Compound	Space group	Case	Theory	Remark	Result
the gas-phase reaction ZrFCl3 → ZrFCl2 + Cl	-	-	PBE0-D3(BJ)	not checked against measurements	BDE at 298 K 477.7 kJ mol⁻¹; entropy of reaction at 298 K and 1 bar 141 J/(mol K)
TiN(100) (clean surface)	-	tricarbonyl(trimethylenemethane)ruthenium adsorbed on a full inhibitor layer of ethanethiol (bound by EtSH → C2H5S* + ½ H2; 5.0 per nm²), less one molecule per cell,, 1.78 nm² supercell, gas pressure 10 Pa	transition-state theory on rev-vdW-DF2//r2SCAN+rVV10	not checked against measurements; with estimated vibrations	log10 of the equilibrium fractional coverage by the intact molecule at 250 °C, ignoring reactions -6.9
amorphous InGaZnO4 (cooled at 270 K/ps)	-	Ga atom (with a share of the trapped electrons; neighbours O at 1.92, 1.93, 1.93 and 1.98 Å; nearest metal Ga at 2.78 Å; 1.87 Å from the defect) at an O vacancy (charge 0; the missing O was bonded to 1 In, 1 Ga and 2 Zn; nearest metals Zn at 1.8 Å, Ga at 1.9 Å, In at 2.0 Å, Zn at 2.5 Å and Zn at 3.7 Å)	LAK on r2SCAN geometries	such values missed their lab check; a learned potential made the glass; the sign means little, as η is near 1	NQCC C_Q for Ga-71 -13.6 MHz; electric field gradient asymmetry parameter 0.99
m-hafnium oxide	-	Co replacing Hf, charge -1, spin 2, about C1 symmetry, nucleus: O with 3 Hf at 2.12 to 2.22 Å and 1 Co at 2.17 Å, 2.17 Å from the atom with the most spin	r2SCAN on HSE06 geometries	in a test radical the isotropic part was over 25% off the all-electron value	¹⁷O isotropic hyperfine coupling constant -11.5 MHz; ¹⁷O axial hyperfine parameter b with A∥ = a + 2b -3.96 MHz
one Al atom on a free-standing 1H-TaS2 sheet with an O impurity on one S site of the upper surface	-	-	r2SCAN+rVV10 on rev-vdW-DF2 geometries	this method missed its lab check; noisy, as this method makes the sheet falsely magnetic	binding energy at the global-minimum site with respect to the free atom, positive if bound 3.64 eV; transition-state energy for penetration relative to the free atom -0.78 eV; energy at the most stable site relative to an adatom on the pristine sheet -0.25 eV; transition-state energy of through-layer migration, adatom on the pristine layer as reference 2.62 eV
α-quartz SiO2(0001) with 9.7 geminal silanols per nm², then modified (added HCl: 4.2 per nm²)	-	recoil ejection of H3O from the surface, kick along the outward normal to the group H3O as a whole, which has no covalent bonds to the surface and whose O is outermost, 1.44 nm² cell at 0 K	DFT (r2SCAN)	not checked against measurements; it's an ion on the surface but leaves neutral, so this includes moving an electron	neutral H3O removal energy at frozen geometry 6.49 eV
ruthenium monosilicide (RuSi)	Pm-3m	sulfur trapped by the silicon vacancy, S with 8 Ru and 5 Si neighbors	DFT (r2SCAN)	-	lowest of the three local vibrational mode energies of S (host atoms fixed) 26 meV; intermediate ħω of the three localized S modes in a rigid host lattice 29 meV; energy of the highest of the three local vibrational modes of S in a frozen host lattice 29 meV
Ba-doped SrTiO3 perovskite (4 Ba replacing Sr per 8 f.u.)	-	one quasi-random cell, (001) film at +3% biaxial strain, space group Ama2, pseudocubic axes a ≤ b	DFT-PBEsol	not checked against measurements; for one orientation of the dopants; the cell is polar, so this may be a frozen ferroelectric's response; omits the quantum motion that keeps real SrTiO3 non-polar; includes local shifts around the defects	point-charge polarization with formal ionic charges 32.7 μC cm⁻²
amorphous Al2O3 with 7.2 OH/nm²	-	reaction O-H* + AlMe3 → O-AlMe2* + CH4 (AlMe3 = trimethylaluminium) at a full inhibitor layer of bis(dimethylamino)dimethylsilane (bound by SiMe2(NMe2)2 + H* → SiC4H12N* + C2H7N; 1.8 per nm²), less one molecule per cell,, 1.11 nm² supercell, gas pressure 10 Pa	transition-state theory on ωB97M-V//r2SCAN+rVV10	not checked against measurements; one patch of a glass that a learned potential made; the slab has a lower form; with estimated vibrations	lg(r_net / s⁻¹) per site, competing pathways excluded, T = 150 °C 2.7; lg(r_net / s⁻¹) per site, competing pathways excluded, T = 250 °C 4.2; lg(r_net / s⁻¹) per site, competing pathways excluded, T = 350 °C 4.3
PH3 precursor or reactant on an unpassivated β-Si3N4(0001) surface	-	molecular adsorbate, areal density 0.67 nm⁻²	ωB97M-V//r2SCAN+rVV10	not checked against measurements; the surface is metastable, as it has a lower form; at best metastable, as a reacted form is lower in r2SCAN+rVV10	adsorption energy E_ads (negative = exothermic) -1.79 eV
Y(SiH3)Cl⁻ + Cl dissociation channel of electron attachment to an isolated Y(SiH3)Cl2 molecule	-	-	CCSD(T)//ωB97X-D3(BJ)	not checked against measurements	0 K thermochemical threshold energy 3.73 eV
an O vacancy near the interface of HfO2/SiO2 on Si(110)	-	0.3 Å into the amorphous SiO2 from interface 1, the upper (110) face of Si against SiO2, total charge 0, reaction: Si-Si + H2 → Si-H + H-Si	RPBE	one path at one site in one model; not checked against measurements	initial-state energy on the reaction path, measured from the bare neutral site and isolated H2 0.29 eV; transition-state energy relative to the isolated neutral site and gas-phase H2 1.55 eV; relative energy of the final state (zero: separated neutral site and H2 gas molecule) -0.55 eV